formula & system & method & remark & result \\
\hline
substitutional Ta at the Ir site 3.5 Å below the Si-terminated IrSi(011) surface & b < a < c setting & rev-vdW-DF2 & - & signed vertical distance of Ta above the clean slab's top atoms -3.30 Å; Ta displacement from the ideal lattice site 0.22 Å; Ta–Si nearest-neighbour distance 2.60 Å; Ta–Ir nearest-neighbour distance 2.68 Å; net Bader charge of Ta 1.27 e; maximum host-atom displacement 0.29 Å \\
single Ta_Si defect 1.4 Å beneath the Si-terminated NiSi$_{2}$(111) surface & - & rev-vdW-DF2 & - & signed vertical distance of Ta above the clean slab's top atoms -1.40 Å; Ta displacement from the ideal lattice site 0.04 Å; Ta–Ni nearest-neighbour distance 2.40 Å; Ta–Si nearest-neighbour distance 2.64 Å; net Bader charge of Ta 1.13 e; maximum host-atom displacement 0.14 Å \\
substitutional Ta at a site 4.6 Å below the Ru(10$\bar{1}$0) surface & - & rev-vdW-DF2 & - & signed vertical distance of Ta above the clean slab's top atoms -4.57 Å; Ta displacement from the ideal lattice site 0.02 Å; Ta–Ru nearest-neighbour distance 2.68 Å; net Bader charge of Ta 1.23 e; maximum host-atom displacement 0.06 Å \\
substitutional Ta at a site 4.4 Å below the W(110) surface & - & rev-vdW-DF2 & - & signed vertical distance of Ta above the clean slab's top atoms -4.41 Å; Ta displacement from the ideal lattice site 0.00 Å; Ta–W nearest-neighbour distance 2.76 Å; net Bader charge of Ta 0.69 e; maximum host-atom displacement 0.02 Å \\
Ta_Al in IrAl(110) (top surface layer, Al/Ir-terminated) & - & rev-vdW-DF2 & - & signed vertical distance of Ta above the clean slab's top atoms -0.06 Å; Ta displacement from the ideal lattice site 0.06 Å; Ta–Ir nearest-neighbour distance 2.65 Å; Ta–Al nearest-neighbour distance 2.99 Å; net Bader charge of Ta 1.38 e; maximum host-atom displacement 0.16 Å \\
Ta substituting for one Si atom at a depth of 4.4 Å in Co/Si-terminated CoSi(100) & - & rev-vdW-DF2 & - & signed vertical distance of Ta above the clean slab's top atoms -4.31 Å; Ta displacement from the ideal lattice site 0.12 Å; Ta–Co nearest-neighbour distance 2.43 Å; Ta–Si nearest-neighbour distance 2.72 Å; net Bader charge of Ta 1.15 e; maximum host-atom displacement 0.26 Å \\
Ta in place of one Ir atom 1.8 Å below the Ir(100) surface & - & rev-vdW-DF2 & the real surface reconstructs, unlike this one & signed vertical distance of Ta above the clean slab's top atoms -1.75 Å; Ta displacement from the ideal lattice site 0.08 Å; Ta–Ir nearest-neighbour distance 2.63 Å; net Bader charge of Ta 1.59 e; maximum host-atom displacement 0.04 Å \\
single Ta_Si defect 4.5 Å beneath the Si-terminated CoSi$_{2}$(111) surface & - & rev-vdW-DF2 & - & signed vertical distance of Ta above the clean slab's top atoms -4.43 Å; Ta displacement from the ideal lattice site 0.11 Å; Ta–Co nearest-neighbour distance 2.38 Å; Ta–Si nearest-neighbour distance 2.73 Å; net Bader charge of Ta 1.17 e; maximum host-atom displacement 0.28 Å \\
Ta in place of one Sc atom 4.9 Å below the Al/Sc-terminated Al3Sc(111) surface & - & rev-vdW-DF2 & - & signed vertical distance of Ta above the clean slab's top atoms -4.94 Å; Ta displacement from the ideal lattice site 0.02 Å; Ta–Al nearest-neighbour distance 2.87 Å; net Bader charge of Ta -0.50 e; maximum host-atom displacement 0.06 Å \\
Ta in place of one Cu atom 2.5 Å below the Cu(110) surface & - & rev-vdW-DF2 & - & signed vertical distance of Ta above the clean slab's top atoms -2.37 Å; Ta displacement from the ideal lattice site 0.10 Å; Ta–Cu nearest-neighbour distance 2.52 Å; net Bader charge of Ta 1.05 e; maximum host-atom displacement 0.15 Å \\
substitutional Ta at a site 4.6 Å below the Mo(100) surface & - & rev-vdW-DF2 & - & signed vertical distance of Ta above the clean slab's top atoms -4.59 Å; Ta displacement from the ideal lattice site 0.01 Å; Ta–Mo nearest-neighbour distance 2.74 Å; net Bader charge of Ta 0.53 e; maximum host-atom displacement 0.03 Å \\
single Ta_Al defect 4.0 Å beneath the Al-terminated Al$_{3}$Ta(110) surface & - & rev-vdW-DF2 & - & signed vertical distance of Ta above the clean slab's top atoms -3.90 Å; Ta displacement from the ideal lattice site 0.07 Å; Ta–Ta separation to the closest tantalum atom 2.77 Å; Ta–Al nearest-neighbour distance 2.84 Å; net Bader charge of Ta -0.16 e; maximum host-atom displacement 0.14 Å \\
Ta in place of one Si atom 2.1 Å below the Ru/Si-terminated CsCl-type RuSi(110) surface & - & rev-vdW-DF2 & - & signed vertical distance of Ta above the clean slab's top atoms -2.05 Å; Ta displacement from the ideal lattice site 0.06 Å; Ta–Ru nearest-neighbour distance 2.52 Å; Ta–Si nearest-neighbour distance 2.92 Å; net Bader charge of Ta 1.36 e; maximum host-atom displacement 0.14 Å \\
substitutional Ta at the Pt site 1.0 Å below the Si-terminated PtSi(011) surface & b < a < c setting & rev-vdW-DF2 & - & signed vertical distance of Ta above the clean slab's top atoms -0.59 Å; Ta displacement from the ideal lattice site 0.39 Å; Ta–Si nearest-neighbour distance 2.50 Å; Ta–Pt nearest-neighbour distance 2.84 Å; net Bader charge of Ta 0.96 e; maximum host-atom displacement 0.19 Å \\
Ta_Ni substitutional defect 3.8 Å beneath the Ni-terminated (100) surface of δ-Ni$_{2}$Si & b < a < c setting & rev-vdW-DF2 & a whole plane shifted sideways, so it may depend on the slab's size & signed vertical distance of Ta above the clean slab's top atoms -3.43 Å; Ta displacement from the ideal lattice site 0.36 Å; Ta–Si nearest-neighbour distance 2.50 Å; Ta–Ni nearest-neighbour distance 2.58 Å; net Bader charge of Ta 0.99 e; maximum host-atom displacement 0.56 Å \\
substitutional Ta at the Ru site 1.3 Å below the Al-terminated RuAl(100) surface & - & rev-vdW-DF2 & - & signed vertical distance of Ta above the clean slab's top atoms -1.45 Å; Ta displacement from the ideal lattice site 0.20 Å; Ta–Ru nearest-neighbour distance 2.55 Å; Ta–Al nearest-neighbour distance 2.71 Å; net Bader charge of Ta 0.44 e; maximum host-atom displacement 0.30 Å \\
Ta substituting for one Al atom at a depth of 5.5 Å in Al-terminated γ-TiAl(110) & indices given with respect to the four-atom unit cell & rev-vdW-DF2 & - & signed vertical distance of Ta above the clean slab's top atoms -5.51 Å; Ta displacement from the ideal lattice site 0.03 Å; Ta–Ti nearest-neighbour distance 2.79 Å; Ta–Al nearest-neighbour distance 2.83 Å; net Bader charge of Ta -1.10 e; maximum host-atom displacement 0.07 Å \\
substitutional Ta at the Zr site 4.6 Å below the Si-terminated ZrSi$_{2}$(021) surface & axes c < a < b & rev-vdW-DF2 & - & signed vertical distance of Ta above the clean slab's top atoms -4.65 Å; Ta displacement from the ideal lattice site 0.03 Å; Ta–Si nearest-neighbour distance 2.67 Å; net Bader charge of Ta 0.90 e; maximum host-atom displacement 0.07 Å \\
Ta in place of one Mo atom 4.6 Å below the Mo/Si-terminated tetragonal MoSi2(110) surface & - & rev-vdW-DF2 & - & signed vertical distance of Ta above the clean slab's top atoms -4.54 Å; Ta displacement from the ideal lattice site 0.02 Å; Ta–Si nearest-neighbour distance 2.64 Å; net Bader charge of Ta 0.73 e; maximum host-atom displacement 0.05 Å \\